First-principles data

## Br₄CdIn₂O₂ (P2₁/c)
r2SCAN+rVV10 results
density: 5.20 g/cm³
energy above competing phases: 10 meV/atom
cohesive energy: 3.37 eV/atom

## (100)-oriented orthorhombic perovskite LaO₃Y surface
r2SCAN results
surface energy: 1.17 J/m²

## Si3AsN3 (P63mc)
HSE06 results
calculated least direct gap: 3.59 eV
calculated band gap with spin-orbit coupling: 2.92 eV
density: 3.58 g/cm³
energy above competing phases: 283 meV/atom

## AlHfN₄Ta (P2₁/c)
r2SCAN results
shear modulus: 173 GPa
Young's modulus: 430 GPa

## Al₉O₁₄ (C2/m)
r2SCAN results
remark: the magnetic order is undecided
magnetic moment: 0.04 μB per atom

## RbLi5Mg3V4Si16O48 (P-1)
r2SCAN results
formation energy: -2.87 eV per atom

## Ag₂GeMgS₄ (I-4)
r2SCAN results
remark: no self-trapped carrier was found
hole self-trapping energy: 0.00 eV

## Au₄BaK₂ (Pmma)
r2SCAN results
formation energy: -0.53 eV per atom

## GeHg₁₀S₈Se₄Tc (P1)
HSE06 results
calculated least direct gap: 0.68 eV

## As₃LuZr₂ (P-3m1)
r2SCAN results
volume: 21.1 Å³ per atom

## (010)-oriented AlGeMgN₃ surface (Cc)
r2SCAN results
semilocal ionisation energy: 5.82 eV
semilocal electron affinity: 2.05 eV

## PbCdTeO6 (P312)
r2SCAN results
magnetic moment: 0.00 μB per atom

## O₄SiV₂ (Fd-3m)
r2SCAN results
shear modulus: 105 GPa
Young's modulus: 270 GPa

## (21-31)-oriented Cd₂O₄Si surface (R-3)
r2SCAN+rVV10 results
remark: perhaps lowered by a distortion
surface energy: 1.08 J/m²

## LaPd₂ (Pnma)
r2SCAN results
magnetic moment: 0.00 μB per atom

## ordered MnGe₀.₅Si₀.₅ (P2₁)
r2SCAN results
volume: 12.6 Å³ per atom

## Cu₆O₈Pd (Immm)
r2SCAN results
magnetic moment: 0.00 μB per atom

## δ-O₃SiSr
a learned potential, on slabs that it relaxed and DFT didn't results
mean surface energy of the equilibrium shape, from slabs that a learned potential relaxed and DFT didn't: 1.04 J/m²
share of the equilibrium shape on its main form of face, from slabs that a learned potential relaxed and DFT didn't: 29 %
flatness of the equilibrium shape, from slabs that a learned potential relaxed and DFT didn't: 1.51
elongation of the equilibrium shape, from slabs that a learned potential relaxed and DFT didn't: 1.05
sphericity of the equilibrium shape, from slabs that a learned potential relaxed and DFT didn't: 0.90

## CsGaScTe₂Th (P3m1)
r2SCAN results
formation energy: -1.03 eV per atom

## (041)-oriented AcGeSn surface (Cmcm)
r2SCAN results
surface energy: 0.60 J/m²

## Ti3Hg2C2 (R-3m), (0001) surface, slab: large
r2SCAN results
adsorption energy of F by r2SCAN: -0.30 eV

## Mn2FeOs5 (Amm2)
r2SCAN results
formation energy: 0.02 eV per atom

## BIr₂₈Zn₂₈ (C2/m)
r2SCAN results
formation energy: -0.22 eV per atom

## (01-11)-oriented BCd₄H₄I₇ surface (P3m1)
r2SCAN+rVV10 results
surface energy: 0.22 J/m²

## MgVO2 (R-3m), (10-14) surface, on: cation
r2SCAN+U results
adsorption energy of CO on a metal or metalloid ion: -1.23 eV
adsorption energy of H2O on a metal or metalloid ion: -0.72 eV
adsorption energy of CO on a metal or metalloid ion less that of H2O: -0.51 eV

## Al₂BiSb (I-42d)
r2SCAN+rVV10 results
magnetic moment: 0.00 μB per atom

## Li₂MgO₈PbSn₂ (P4₃2₁2)
r2SCAN results
magnetic moment: 0.00 μB per atom

## Li2SiB12C (Ima2)
HSE06 results
calculated least direct gap: 3.48 eV

## MoPt2-type Pt₂W
r2SCAN results
formation energy: -0.35 eV per atom

## Hf₂N₂Te (P-3m1), elements: metals
r2SCAN results
energy of the cheapest swap of two unlike atoms: 8.04 eV

## MnNaO₈W₂ (P-1)
HSE06 results
calculated band gap: 3.01 eV

## Li7BiS2 (I41/amd)
r2SCAN+rVV10 results
calculated band gap: 2.54 eV